Compound	Symmetry	Theory	Result
CaMg8Cu4	I4/mmm	r2SCAN meta-GGA	r2SCAN Drude scattering time τ of electrons at 300 K, including any SOC correction 16.3 fs; Ziman resistivity ρe-ph at T = 77 K (r²SCAN plus SOC correction, if any) 1.69 μΩ-cm; plasma frequency (r2SCAN, with any SOC correction) 5.32 eV; temperature coefficient of the phonon-limited resistivity at 300 K (r2SCAN, with any spin-orbit correction) 0.364 % per K; resistivity anisotropy ρ_max/ρ_min (r2SCAN, with any spin-orbit correction) 1.03; ρph(300 K) along the best-conducting direction (r2SCAN, SOC-corrected where applicable) 10.47 μΩ-cm
1T-TiTe2	P-3m1	the Boltzmann equation for a metal (on r²SCAN's electron-phonon coupling, with PBEsol's spin-orbit correction)	r2SCAN Drude scattering time τ of electrons at 300 K, including any SOC correction 10.0 fs; resistivity anisotropy ρ_max/ρ_min 9.86; intrinsic (phonon-limited) resistivity along the easy transport direction at 300 K 67.79 μΩ-cm
Zr3O	R32	r2SCAN meta-GGA	r2SCAN Drude scattering time τ of electrons at 300 K, including any SOC correction 17.3 fs; phonon-limited electrical resistivity at 77 K from the Ziman formula 14.97 μΩ-cm; plasma frequency (r2SCAN, with any SOC correction) 1.67 eV; temperature coefficient of the phonon-limited resistivity at 300 K (r2SCAN, with any spin-orbit correction) 0.371 % per K; resistivity anisotropy ρ_max/ρ_min (r2SCAN, with any spin-orbit correction) 2.29; ρph(300 K) along the best-conducting direction (r2SCAN, SOC-corrected where applicable) 63.51 μΩ-cm
Ni4BeZn3	P4/mmm	r2SCAN meta-GGA	r2SCAN Drude scattering time τ of electrons at 300 K, including any SOC correction 29.3 fs; Ziman resistivity ρe-ph at T = 77 K (r²SCAN plus SOC correction, if any) 0.62 μΩ-cm; plasma frequency (r2SCAN, with any SOC correction) 6.03 eV; temperature coefficient of the phonon-limited resistivity at 300 K (r2SCAN, with any spin-orbit correction) 0.380 % per K; resistivity anisotropy ρ_max/ρ_min (r2SCAN, with any spin-orbit correction) 1.48; ρph(300 K) along the best-conducting direction (r2SCAN, SOC-corrected where applicable) 3.60 μΩ-cm
NbCuGe	P4/nmm	r2SCAN meta-GGA	r2SCAN Drude scattering time τ of electrons at 300 K, including any SOC correction 27.6 fs; Ziman resistivity ρe-ph at T = 77 K (r²SCAN plus SOC correction, if any) 4.04 μΩ-cm; plasma frequency (r2SCAN, with any SOC correction) 2.50 eV; temperature coefficient of the phonon-limited resistivity at 300 K (r2SCAN, with any spin-orbit correction) 0.369 % per K; resistivity anisotropy ρ_max/ρ_min 1.40; intrinsic (phonon-limited) resistivity along the easy transport direction at 300 K 22.91 μΩ-cm